Calculated properties

gaseous CFClBr2, name: dibromochlorofluoromethane by binary-encounter-Bethe (BEB) theory on G0W0 levels//ωB97X-D3(BJ) (remark: this method missed its lab check) => peak electron-impact TICS 13.9 Å²
ordered AlSb₀.₇₅As₀.₂₅ (space group P-43m), H interstitial, ordered alloy, elemental reference states for all atomic chemical potentials by HSE (remark: a lower state may be missing; not checked against measurements) => defect formation energy E^f for a mid-gap Fermi level 1.12 eV, most stable charge state with the Fermi level at midgap -1 e, ΔE_f(q = +1) with the Fermi energy at the VBM 0.62 eV, ΔE_f(q = -1) with the Fermi energy at the VBM 1.83 eV
amorphous Ta2O5 with 4.7 OH per nm², surface O atom (bonded to Ta, and to Zr of the adsorbate; 1.0 Å below the adsorbate-free surface's top heavy atom) beside the adsorbed product of the step O-Zr(C5H5)(NMe2)2* + H2O → O-Zr(C5H5)(NMe2)(OH)* + HNMe2 (earlier: ZrCp(NMe2)3 binds at O-H and loses NMe2 as HNMe2), coverage 0.79 per nm² by HSE06 ΔSCF on r²SCAN+rVV10 geometries (remark: its lab check passed, but had no case like this; one small patch, and a learned potential made the glass; the surface is metastable, as it has a lower form; the product may have lower forms) => O 1s BE (vs. E_vac of the adsorbate-free surface, one-point calibration to experiment) 534.63 eV, O 1s relative binding energy (substrate line set to zero) -0.68 eV
Si-Si bond cleavage in SiH(SiH₃)F-SiH₃ (a cluster model of silicon) by NH₂O⁻ in aqueous solution, with 3 extra explicit water molecules and 1 M etchant, via an associative route by ωB97M-V/C-PCM//B3LYP-D4 (remark: this method missed its lab check) => free energy of activation ΔG_act (25 °C, max. rise from reactants or any prior minimum) 50.0 kJ/mol, common logarithm of the transition-state theory (TST) rate per bond per second in 1 molar etchant at 25 °C 4.0
β-Si₃N₄(0001) (OH: 6.0 nm⁻², NH: 6.0 nm⁻²), band of the torsion of CH3 bonded to N (mixed with the skeletal bend at Hf bonded to three N and O; 3 modes per cell) at the reacting site after the step O-H* + Hf(NMe2)4 → O-Hf(NMe2)3* + HNMe2, 1.5 nm² supercell by rev-vdW-DF2 (remark: not checked against measurements; the product may have lower forms; less sure, as it couples to atoms that were held) => infrared intensity per cell for polarization perpendicular to the surface 28 km/mol
low-density a-InGaZnO₄ (ρ = 4.75 g/cm³), O atom (neighbours Ga at 1.83 Å (which has 4 O), Zn at 2.00 Å (4 O), In at 2.06 Å (5 O)), defect-free, melt-quenched sample 7, broadened by 1 eV, energy scale aligned to the experimental peak of ZnO by r²SCAN with half a core hole (remark: such values missed their lab check; a learned potential made the glass) => oxygen K-edge XAS onset (0.25 Mb cross-section threshold) 532.14 eV, intensity-weighted mean energy of the O K-edge absorption (528–548 eV) 538.72 eV, X-ray absorption peak energy E_p (O K edge, 1st of 4 peaks) 535.6 eV, energy of the 2nd of 4 maxima in the oxygen K-edge X-ray absorption spectrum 537.5 eV, O K-edge XANES peak position (peak 3 of 4) 544.1 eV, photon energy of the 4th of 4 absorption maxima at the oxygen K edge 546.9 eV
amorphous Ga-Zn oxide (Ga:Zn = 1:2), O atom (of a hydroxyl; neighbours Zn at 2.03 Å (which has 4 O), Zn at 2.12 Å (4 O), Zn at 2.13 Å (4 O); H at 0.972 Å; 0.97 Å from the defect) at interstitial H (charge +1; as a hydroxyl; nearest metals Zn at 2.5 Å, Zn at 2.5 Å, Zn at 2.5 Å, Zn at 2.9 Å and Ga at 2.9 Å) by LAK with a full core hole on r²SCAN geometries (remark: such values missed their lab check; a learned potential made the glass) => O K-edge onset energy relative to that of the same atom in the defect-free cell 1.94 eV, O K-edge absorption centroid shift relative to the same atom without the defect 0.84 eV
OH-terminated amorphous Al₂O₃ (7.2 OH nm⁻²), N atom (bonded to 2 C and Hf, and to Al of the surface) of intact adsorbed Hf(NEtMe)4, adsorbed at an areal density of 0.45/nm² by r²SCAN ΔSCF on r²SCAN+rVV10 geometries (remark: its lab check passed, but had no case like this; one small patch, and a learned potential made the glass; the surface is metastable, as it has a lower form; at best metastable, as a reacted form is lower) => N 1s BE (vs. E_vac of the adsorbate-free surface, one-point calibration to experiment) 403.31 eV
one H atom on suspended monolayer hexagonal BN with a single B vacancy, its 3 rim atoms substituted with O by rev-vdW-DF2 on r²SCAN+rVV10 geometries (remark: barely checked against measurements) => BE at the most stable site (vs. gas-phase atom, positive if bound) 0.08 eV, deepest-site binding energy relative to ½ H₂ (negative if favourable) 2.35 eV, energy relative to an adatom on the pristine sheet, at its deepest site 0.00 eV
H-decorated V_O near the interface between the (100) face of orthorhombic Hf₀.₅Zr₀.₅O₂ and amorphous SiO₂, within orthorhombic-phase Hf₀.₅Zr₀.₅O₂ at a distance of 5.9 Å from interface 1 by HISS (remark: one site in one model; shallow levels aren't counted; the passivant doesn't stay bonded at the defect; a nearby site is lower; a lower state of another sort isn't counted; its depth differs with its charge) => stable charge state with the Fermi level at the VBM of orthorhombic Hf₀.₅Zr₀.₅O₂ 3 e, lowest-energy charge state with the Fermi level at the conduction-band minimum of orthorhombic Hf₀.₅Zr₀.₅O₂ -1 e
h-BN, complex formed by a N antisite on the B site and O on the N site, at the measured lattice, charge +1, Cs symmetry, atom: the defect's N, with 2 N as neighbours by GGA-PBEsol => ω_E (stiffest axis, all other atoms clamped) 984 cm-1
one excess Fe atom in methyl-terminated silicate glass (SiCOH) having 2 methyl groups per 3 Si atoms, q = +1, E_F = E_g/2 above the VBM, average of the lowest-energy sites of all cells by r²SCAN+rVV10 on r²SCAN geometries (remark: not checked against measurements; the glass is a bond-switching model) => formation energy in the Fe-rich limit (bulk Fe reference) 2.94 eV, insertion energy relative to an isolated Fe atom -1.95 eV
sinoite (Si₂N₂O), Cr on the Si site, charge 0, spin 1, about C1 symmetry, nucleus: N with 2 Si at 1.71 to 1.72 Å and 1 Cr at 1.82 Å, 1.82 Å from the atom with the most spin by HSE => nitrogen-14 hyperfine interaction tensor eigenvalue closest to zero -5.06 MHz, intermediate-magnitude principal value of the ¹⁴N hyperfine tensor -5.23 MHz, ¹⁴N HFC tensor principal value of greatest magnitude -7.02 MHz, core contribution to A_iso(¹⁴N) 0.48 MHz
a-Si:H with 10 at.% H (H₁₂Si₁₀₈ model), reaction Si-H + HBr → Si-Br + H2 of one molecule with one Si-H bond, Si–H bond of 1.5 Å selected to give a low product energy, with 1 H and 3 Si around the attacked Si and 1 Si on the leaving H by r²SCAN on r²SCAN+rVV10 geometries (remark: the same calculation in r2SCAN+rVV10 missed its lab check on reaction energies; a learned potential made the glass; some cells of the glass have a lower form) => ΔE_rxn (vs. free molecule + empty glass, by-product removed to the gas phase, negative = favourable) -0.75 eV
perovskite-phase CaTiO₃ with Na occupying 1 of the Ca sites and Nb occupying 1 of the Ti sites in 8 formula units, single stress-free SQS cell, P1, axes a_pc ≤ b_pc ≤ c_pc by DFT-LDA (remark: not checked against measurements) => lattice parameter a 3.770 angstrom, lattice parameter b 3.780 angstrom, c lattice parameter 3.785 angstrom, volume per f.u. 53.93 Å^3
α-cristobalite SiO₂(101) with a single-silanol density of 4.9 nm⁻², reaction O-ZrI3* + H2O → O-ZrI2(OH)* + HI (co-reactant's ligand exchange; following O-H* + ZrI4 → O-ZrI3* + HI; the grafted Zr is bonded to one O and one OH of the surface), 1.63 nm² surface cell by r²SCAN+rVV10 (remark: includes a rearrangement of the surface) => ZPE correction to the pre-reaction adsorption energy 0.09 eV
gas-phase ligand exchange Cu(P(CH3)3)(acac) + Al(CH3)3 → Cu(P(CH3)3)(CH3) + Al(acac)(CH3)2, acac: acetylacetonate by ωB97M-V//ωB97X-D3(BJ) (remark: not checked against measurements; a far lower saddle may exist) => activation enthalpy at 298 K relative to the separated reactants on the singlet surface -38.4 kJ/mol
H₂* + I* → HI* + H* on an Si/Ti-terminated Ti₅Si₃(0001) slab by optB88-vdW//rev-vdW-DF2 (remark: not checked against measurements; the program warned about an electronic state) => reaction energy for separately adsorbed reactants and products 1.17 eV
amorphous In-Ga-Zn oxide (In:Ga:Zn = 1:4:1), O atom (bonded to 3 Ga at 1.85 to 1.87 Å), defect-free, quenched sample 3 by r²SCAN (remark: such values missed their lab check; a learned potential made the glass) => NQCC C_Q for ¹⁷O 5.24 MHz, electric-field-gradient (EFG) asymmetry η 0.18
wurtzite ZnO(10-10) face after fluorination to 11.9 F atoms per nm², Si atom (bonded to 2 N and 2 C) of intact adsorbed SiMe2(NMe2)2, adsorbed at an areal density of 0.75/nm² by r²SCAN on r²SCAN+rVV10 geometries (remark: the surface is metastable, as it has a lower form; a bond of the surface opens) => ground-state QTAIM charge of Si 2.90 e, atoms-in-molecules (AIM) charge on Si with the core vacancy present and its charge counted 2.30 e, adsorbate Bader electron gain in the core-hole state (overstates charge transfer) 0.11
Al diffusion along the coincidence interface of Cu(111) with Si-terminated 3C-SiC(111), matched at 13:9 surface cells, rotated by 13.9°, SiC strained by -1.4% and -1.4% by r²SCAN (remark: this method missed its lab check; an idealized interface) => ΔE_sub of Al relative to the most stable Al state there 0.00 eV, ΔE(Al_Cu–V_Cu) vs. the lowest-energy Al configuration there 0.89 eV
bare, unpassivated (10-10) AlN, C atom (bonded to H and 2 C; C-C 1.39 to 1.41 Å; one of 2 alike) of adsorbed HfCp(NMe2)3 (with a ligand detached from its metal), adsorbed at an areal density of 0.59/nm² by r²SCAN ΔSCF on r²SCAN+rVV10 geometries (remark: not checked against measurements; partly dissociated, with a bond stretched by over 18%; at best metastable, as a reacted form is lower) => shift in carbon 1s binding energy from that of carbon bonded to H, 2 C and Hf in gaseous cyclopentadienyltris(dimethylamido)hafnium -0.59 eV, initial-state part of the C 1s shift (relative to C bonded to H, 2 C and Hf in gaseous HfCp(NMe2)3) 0.69 eV, C 1s CLS, final-state (screening) term, relative to C bonded to H, 2 C and Hf in gaseous HfCp(NMe2)3 -1.28 eV
the reaction RuH2(PF3)4* → RuH(PF3)4* + H* on Al-terminated RuAl(100) precovered with 4.3 C2H5 per nm², 1.61 nm² cell by harmonic transition-state theory on r²SCAN+rVV10//rev-vdW-DF2 (remark: the same calculation in rev-vdW-DF2 missed its lab check on clean surfaces' barriers; an adsorbed state may be short-lived; only a state on top of the layer, and a chemisorbed one may have been missed; the program warned about an electronic state; may be too fast, as any rise to the separated fragments isn't counted) => lg(k_fwd/s⁻¹) at 200 °C 0.5, lg(k_fwd/s⁻¹) at 300 °C 2.6, lg(k_fwd/s⁻¹) at 400 °C 4.1
clean C54-TiSi₂(001), Hf atom (bonded to H, 3 N and C, and to 2 Si of the surface) of intact adsorbed HfCp(NMe2)3, adsorbed at an areal density of 0.64/nm² by r²SCAN on r²SCAN+rVV10 geometries (remark: the thin slab distorts; the surface is metastable, as it has a lower form; partly dissociated, with a bond stretched by over 18%; at best metastable, as a reacted form is lower) => ground-state QTAIM charge of Hf 2.11 e, atoms-in-molecules (AIM) charge on Hf with the core vacancy present and its charge counted 1.81 e, adsorbate Bader electron gain in the core-hole state (overstates charge transfer) 1.08